DFT results

pristine Rh(111), Cl atom (in Cl2Si; bonded to Si) of reacted SiHCl3 (split into Cl2Si (on Rh), H (on Rh) and Cl (on Rh)), 1.01 nm⁻² coverage / r2SCAN ΔSCF on r2SCAN+rVV10 geometries (remark: its lab check passed, but had no case like this; other products may be lower) / Cl 2p3/2 core-level binding energy relative to EF (calibrated against one experimental peak) 198.92 eV
fluorinated wurtzite ZnO(10-10), with 11.9 F per nm², Cl atom (bonded to 2 Zn of the surface) of reacted HCl (split into Cl (on Zn) and H (on O)), coverage 0.75 per nm² / HSE06 ΔSCF on r2SCAN+rVV10 geometries (remark: its lab check passed, but had no case like this; the surface is metastable, as it has a lower form; other products may be lower) / Cl 2p3/2 core-level binding energy (CLBE, from the surface's pre-adsorption vacuum level, aligned to one measured peak) 205.84 eV
SiO2 on strained Si0.75Ge0.25(110) lattice-matched in plane to Si, added Cl atom (bonded to 1 Si at 2.03 Å; 2.4 Å into the amorphous SiO2 from the interface) at a Si dangling bond (backed by two O and one Si) with added Cl (charge 0; 1.8 Å into the amorphous SiO2 from the interface) in a stack / PBEsol ΔSCF on HSE06 geometries (remark: atoms' shifts narrowly missed their lab check; one small model of the interface) / Cl 2p3/2 BE referenced to the Si0.75Ge0.25 VBM (calibrated to a single experimental peak) 199.39 eV
Ge(100)-(2×1):H with H–Ge–Ge–H dimers, Cl atom (in Cl5Si2; bonded to Si; one of 5 alike) of the adsorbed product of the step Ge-H* + Si2Cl6 → Ge-Si(SiCl3)Cl2* + HCl (SiCl3 = trichlorosilyl), 0.78 nm⁻² coverage / r2SCAN ΔSCF on r2SCAN+rVV10 geometries (remark: its lab check passed, but had no case like this; the product may have lower forms) / Cl 2p3/2 core-level binding energy (CLBE, from the surface's pre-adsorption vacuum level, aligned to one measured peak) 204.91 eV
pristine Co(0001), Cl atom (bonded to Mo) of intact adsorbed MoOCl4, 1.19 nm⁻² coverage / PBEsol ΔSCF on r2SCAN+rVV10 geometries (remark: its lab check passed, but had no case like this; at best metastable, as a reacted form is lower; a charge-transfer final state, so the main line may lie higher) / Cl 2p3/2 core-level binding energy relative to EF (calibrated against one experimental peak) 197.78 eV
pristine Ta(110), Cl atom (bonded to 3 Ta of the surface) of the adsorbed product of the step SiH2Cl2 → SiH2Cl* + Cl*, 0.81 nm⁻² coverage / PBEsol ΔSCF on r2SCAN+rVV10 geometries (remark: its lab check passed, but had no case like this; the product may have lower forms) / Cl 2p3/2 core-level binding energy relative to EF (calibrated against one experimental peak) 199.76 eV
Si(100)-(2×1), with one F on each dimer atom, Cl atom (bonded to Al; Cl-Al 2.07 Å) of intact adsorbed AlCl3, coverage 0.85 per nm² / r2SCAN ΔSCF on r2SCAN+rVV10 geometries (remark: its lab check passed, but had no case like this; at best metastable, as a reacted form is lower) / Cl 2p3/2 core-level binding energy (CLBE, from the surface's pre-adsorption vacuum level, aligned to one measured peak) 205.16 eV
CoSi2(111) without adsorbates, its outer trilayer consisting of one Co plane between two Si planes, Cl atom (in Cl2MoO; bonded to Mo, and to Si of the surface) of reacted MoOCl4 (split into Cl2MoO (on Co and Si), Cl (on Si) and Cl (on Co and Si)), 0.91 nm⁻² coverage / RPBE ΔSCF on r2SCAN+rVV10 geometries (remark: its lab check passed, but had no case like this; other products may be lower) / Cl 2p3/2 core-level binding energy relative to EF (calibrated against one experimental peak) 198.45 eV
ZrO2(-111) (monoclinic, hydroxylated, bridging OH at 4.5 nm⁻²), Cl atom (in Cl4Ta; bonded to Ta; accepting an H bond from O) of the adsorbed product of the step O-H* + TaCl5 → O-TaCl4* + HCl, 0.75 nm⁻² coverage / r2SCAN ΔSCF on r2SCAN+rVV10 geometries (remark: its lab check passed, but had no case like this; the product may have lower forms) / Cl 2p3/2 core-level binding energy (CLBE, from the surface's pre-adsorption vacuum level, aligned to one measured peak) 203.56 eV
hydroxylated α-Al2O3(0001) slab carrying 15.3 bridging OH groups per square nanometer of surface, Cl atom (in Cl5Mo; bonded to Mo; accepting an H bond from O; one of 5 alike) of reacted MoCl5 (turned into Cl5HMoO (with OH from the slab, with no bond to the surface)), 0.73 nm⁻² coverage / r2SCAN ΔSCF on r2SCAN+rVV10 geometries (remark: its lab check passed, but had no case like this; other products may be lower) / Cl 2p3/2 core-level binding energy (CLBE, from the surface's pre-adsorption vacuum level, aligned to one measured peak) 202.56 eV
clean β-Si3N4(0001) surface, Cl atom (bonded to Cl, and to Si of the surface) of intact adsorbed Cl2, 0.67 nm⁻² coverage / PBEsol ΔSCF on r2SCAN+rVV10 geometries (remark: its lab check passed, but had no case like this; the surface is metastable, as it has a lower form; at best metastable, as a reacted form is lower; less sure, as electrons probably drifted into a level that the hole pulls down) / Cl 2p3/2 core-level binding energy (CLBE, from the surface's pre-adsorption vacuum level, aligned to one measured peak) 206.55 eV
clean (110)-oriented GaAs surface, Cl atom (in Cl5Si2; bonded to Si; one of 5 alike) of reacted Si2Cl6 (split into Cl5Si2 (on As) and Cl (on Ga)), 0.74 nm⁻² coverage / PBEsol ΔSCF on r2SCAN+rVV10 geometries (remark: its lab check passed, but had no case like this; other products may be lower) / Cl 2p3/2 core-level binding energy (CLBE, from the surface's pre-adsorption vacuum level, aligned to one measured peak) 205.09 eV